Mo4Se3STe4, sheet; Stillinger-Weber (force field) (remark: doubtful: the cell and its end members may not have kept one structure); E$_{mix}$ (reference: MoSTe and MoSeTe sheets of the same type) 0.599 meV per atom